Computed values

Compound & Symmetry & Case & Method & Remark & Result \\
\hline
NbNO(1 1 0) surface & I4$_{1}$md & 4.2 Å thick film & HSE06@PBE & - & electron affinity 3.82 eV \\
Nb & - & thin (001)-oriented layer, ca. 10 Å thick & PBE & - & work function φ 3.60 eV \\
Si2GeN4 & P21/m & (010) surface, 5.9 Å film & PBEsol & - & E$_{vac}$ − E$_{VBM}$ 5.99 eV \\
In3GaP4 & Cm & - & r2SCAN & - & a-axis length 15.18 Å; lattice constant b 4.083 Å; c 7.081 Å \\
AlInGa2O6 & R3 & - & PBEsol & - & aggregate shear-wave velocity V$_{S}$ 3.809 km s⁻¹; elastic Debye temperature θ$_{D}$ 586.1 K \\
IrPtGeSi(1 0 0) surface & Pmn2$_{1}$ & 7.2 Å thick film & PBEsol & - & surface formation energy 1.93 J/m^2 \\
PtSeS & P3m1 & neutral S-on-Se antisite (site 2 of 3), 36-atom cell, from the pure elements & MACE-MPA-0 (machine-learned potential) & doubtful: it includes the strain energy of another functional's geometry & ΔE$_{f}$ -0.13 eV \\
yttrium aluminum indium nitride YAlInN$_{3}$ & P3m1 & (11$\bar{2}$0) facet, 8.1 Å thick film & PBE & - & E$_{vac}$ − E$_{VBM}$ 3.65 eV \\
Pt$_{2}$GeSi(1 0 0) surface & Pmn2$_{1}$ & 9.1 Å thick film & SevenNet-l3i5 (machine-learned potential) & - & surface formation energy 1.13 J/m^2 \\
vulcanite CuTe & Pmmn & sheet, 1 layer & rev-vdW-DF2 & - & density of states N(E) averaged over approximately E$_{F}$ ± 0.2 eV 0.339 states/eV per atom \\
HfZrN2 & P-3m1 & neutral N vacancy (next to 6 Zr), 32-atom cell & SCAN & - & density of states N(E) averaged over approximately E$_{F}$ ± 0.4 eV 0.272 states/eV per atom \\
CdZn2S3 & P3m1 & neutral S vacancy (site 6 of 6), 36-atom cell & HSE06@PBE & - & theoretical largest spacing between adjacent energy levels near the Fermi level 2.147 eV; theoretical energy gap between occupied and unoccupied states 2.147 eV \\
SiGe & R-3m & - & PW91 & - & theoretical min. direct gap 0.806 eV \\
intermetallic TiAg & P4/nmm & neutral Ag vacancy defect (VAg), 32-atom simulation cell & LDA & - & density of states N(E) averaged over approximately E$_{F}$ ± 0.4 eV 0.568 states/eV per atom \\
tantalum niobium nitride TaNb$_{2}$N$_{3}$ & Amm2 & (0 1 0) facet, 4.4 Å thick film & PBE & - & surface formation energy 2.97 J/m^2 \\
intermetallic CuNi & P4/mmm & - & WC & - & net magnetization 0.23 μB/atom \\
titanium niobium nitride Ti$_{2}$NbN$_{3}$ & P$\bar{3}$m1 & - & MACE-MPA-0 (machine-learned potential) & - & G$_{VRH}$ 143.9 GPa; polycrystalline Young's modulus (Hill) 366.7 GPa; elastic stiffness c11 462.1 GPa; elastic stiffness c12 164.6 GPa; elastic stiffness c13 205.7 GPa; elastic stiffness c33 364.6 GPa \\
beryllium zinc sulfide BeZn$_{2}$S$_{3}$ & P3m1 & (11$\bar{2}$0) facet, 7.3 Å thick film & r2SCAN & - & E$_{vac}$ − E$_{VBM}$ 6.47 eV \\
hafnium zirconium oxide HfZr$_{3}$O$_{8}$ & I$\bar{4}$2m & - & PBE & - & average high-frequency dielectric constant 5.371; orientationally averaged refractive index in the long-wavelength limit 2.317; refractive index difference n$_{e}$ − n$_{o}$ -0.148 \\
molybdenum boride Mo$_{3}$B$_{2}$ & P4/mbm & - & MACE-MPA-0 (machine-learned potential) & - & average volume per atom 11.4 Å³/atom \\
beryllium sulfide BeS$_{2}$ & Cccm & +4.5% biaxial strain in the (001) plane & PBEsol+D3 & - & theoretical largest spacing between adjacent energy levels near the Fermi level 0.922 eV; theoretical energy gap between occupied and unoccupied states 0.922 eV \\
GeSi$_{3}$ & R3m & neutral Ge vacancy defect (VGe), 28-atom supercell under +1.5% (0001) biaxial strain ({111} of the parent cubic lattice) & PBEsol & - & largest atomic spin magnetic moment 0.000 Bohr magnetons \\
MoSTe & R3m & 2D sheet, 1 layer thick & LDA & doubtful & electron affinity 5.14 eV \\
cesium rubidium cadmium bromide CsRbCd$_{2}$Br$_{6}$ & Fm$\bar{3}$m & - & PET-OMat-S (machine-learned potential) & - & G$_{VRH}$ 10.89 GPa; polycrystalline Young's modulus (Hill) 28.54 GPa; max. Γ phonon freq. (computed cell) 165.1 cm-1; Poisson's ratio from the Hill-averaged bulk and shear moduli 0.311; longitudinal wave speed c$_{L}$ in a polycrystal 3.017 km s⁻¹; aggregate shear-wave velocity V$_{S}$ 1.581 km s⁻¹ \\